Calculated properties

r2SCAN ΔSCF on r2SCAN+rVV10 geometries predicts that an F atom (in F2N; bonded to N; accepting an H bond from O; one of 2 alike) of reacted NF3 (split into F2N (on Ge) and F (on Si)) on Si0.5Ge0.5(100) slab with one Si-bound OH and one Ge-bound H per dimer, alternating between the two sides of the row (adsorbed at a surface density of 0.82 × 10¹⁴ per cm²) (remark: not checked against measurements; one random arrangement of the alloy; other products may be lower) has an initial-state contribution to the F 1s core-level shift relative to F bonded to N in gas-phase NF3 of -1.62 eV.
r2SCAN ΔSCF on r2SCAN+rVV10 geometries predicts that an F atom (bonded to Xe) of intact adsorbed XeF2 on amorphous HfO2 with 6.7 F atoms/nm² (adsorbed at a surface density of 0.84 × 10¹⁴ per cm²) (remark: not checked against measurements; one small patch, and a learned potential made the glass; the surface is metastable, as it has a lower form; at best metastable, as a reacted form is lower) has an initial-state contribution to the F 1s core-level shift relative to F bonded to Xe in gas-phase XeF2 of 1.77 eV.